Simulation summary

With PBE0-D3(BJ)//ωB97X-D3(BJ), we obtain for the gas-phase protolysis Ti(OH)2F2 + H2O → Ti(OH)3F + HF (remark: the same calculation in ωB97M-V missed its lab check on transition metals' reaction enthalpies) an enthalpy of reaction at 298 K of 45.3 kJ/mol. With ωB97M-V//ωB97X-D3(BJ), we obtain for gas-phase Cu(Me-amd) + OH -> Cu(CH3NC(CH3)NCH2) + H2O (Me-amd: N,N'-dimethylacetamidinate) (remark: this method missed its lab check on transition metals' reaction enthalpies) an enthalpy of reaction at 298 K of -154.6 kJ/mol, a reaction free energy ΔG at 100 °C and 1 bar of -153.2 kJ/mol, a reaction free energy ΔG at 200 °C and 1 bar of -153.2 kJ/mol, a reaction free energy ΔG at 300 °C and 1 bar of -153.2 kJ/mol and a reaction free energy ΔG at 400 °C and 1 bar of -153.3 kJ/mol. With ωB97M-V//ωB97X-D3(BJ), we obtain for the gas-phase ligand exchange WHBr4 + BH3 → WH2Br3 + BH2Br (remark: not checked against measurements; strong spin-orbit coupling is left out) an enthalpy of reaction at 298 K of -13.2 kJ/mol, a reaction free energy ΔG at 100 °C and 1 bar of -25.5 kJ/mol, a reaction free energy ΔG at 200 °C and 1 bar of -29.2 kJ/mol, a reaction free energy ΔG at 300 °C and 1 bar of -33.1 kJ/mol and a reaction free energy ΔG at 400 °C and 1 bar of -37.0 kJ/mol. Calculations on the abstraction Ta(CH3)3Cl2(g) + GeH3(g) → Ta(CH3)3Cl(g) + GeH3Cl(g) with CCSD(T)//ωB97X-D3(BJ) (remark: the same calculation in ωB97M-V missed its lab check on transition metals' reaction enthalpies; strong spin-orbit coupling is left out) yield an enthalpy of reaction at 298 K of 21.0 kJ/mol. With ωB97M-V//ωB97X-D3(BJ), we obtain for the gas-phase addition Mo((CH3)3CN)2(N(CH3)2)2 + HCl → Mo((CH3)3CNH)((CH3)3CN)(N(CH3)2)2Cl (remark: not checked against measurements) an enthalpy of reaction at 298 K of -81.6 kJ/mol, a reaction free energy ΔG at 100 °C and 1 bar of -15.6 kJ/mol, a reaction free energy ΔG at 200 °C and 1 bar of 1.3 kJ/mol, a reaction free energy ΔG at 300 °C and 1 bar of 18.0 kJ/mol and a reaction free energy ΔG at 400 °C and 1 bar of 34.5 kJ/mol. With ωB97M-V//ωB97X-D3(BJ), we obtain for the gas-phase abstraction Ru(EtCp)(dmpd) + F → Ru(cyclo[C(CHCH3)CHCHCHCH])(dmpd) + HF (dmpd: 2,4-dimethylpentadienyl) (remark: this method missed its lab check on transition metals' reaction enthalpies) an enthalpy of reaction at 298 K of -181.6 kJ/mol, a reaction free energy ΔG at 100 °C and 1 bar of -193.8 kJ/mol, a reaction free energy ΔG at 200 °C and 1 bar of -197.1 kJ/mol, a reaction free energy ΔG at 300 °C and 1 bar of -200.4 kJ/mol and a reaction free energy ΔG at 400 °C and 1 bar of -203.7 kJ/mol. Calculations on the abstraction Ti(CH3)Cl3(g) + NH2(g) → Ti(CH2)Cl3(g) + NH3(g) with PBE0-D3(BJ)//ωB97X-D3(BJ) (remark: the same calculation in ωB97M-V missed its lab check on transition metals' reaction enthalpies) yield an enthalpy of reaction at 298 K of -31.8 kJ/mol. With CCSD(T)//ωB97X-D3(BJ), we obtain for BBrF2 + HF → BF3 + HBr (gas-phase protonolysis) an enthalpy of reaction at 298 K of -78.5 kJ/mol. Calculations on the gas-phase protolysis CuCl + HBr → CuBr + HCl with PBE0-D3(BJ)//ωB97X-D3(BJ) (remark: the same calculation in ωB97M-V missed its lab check on transition metals' reaction enthalpies) yield an enthalpy of reaction at 298 K of -25.5 kJ/mol. With PBE0-D3(BJ)//ωB97X-D3(BJ), we obtain for the gas-phase protolysis Mo(CH3O)Cl4 + CH3OH → Mo(CH3O)2Cl3 + HCl (remark: the same calculation in ωB97M-V missed its lab check on transition metals' reaction enthalpies) an enthalpy of reaction at 298 K of -21.5 kJ/mol. With PBE0-D3(BJ)//ωB97X-D3(BJ), we obtain for the gas-phase abstraction RuF5 + GeH3 → RuF4 + GeH3F (remark: the same calculation in ωB97M-V missed its lab check on transition metals' reaction enthalpies) an enthalpy of reaction at 298 K of -269.6 kJ/mol. With CCSD(T)//ωB97X-D3(BJ), we obtain for W(CH3)5(OH) + H2O → W(CH3)4(OH)2 + CH4 (gas-phase protonolysis) (remark: the same calculation in ωB97M-V missed its lab check on transition metals' reaction enthalpies) an enthalpy of reaction at 298 K of -124.6 kJ/mol.